Computed values

According to HSE06+D3, 12H polytype of CdI₂ (P3̄m1) has an a-axis length of 4.275 angstrom, a c-axis length of 42.33 angstrom, a ρ_calc of 5.445 g/cc, a mean distance to the closest neighbouring atom of 3.001 angstrom and an average layer-to-layer distance of 7.056 angstrom. Measurements on CdI2 (α) find a density of 5.67 g/cm³.
According to r2SCAN meta-GGA, a neutral Cl monovacancy in a sheet of AsClTe (36-atom host supercell) (remark: doubtful) has a valence band maximum below the vacuum level of 5.65 eV.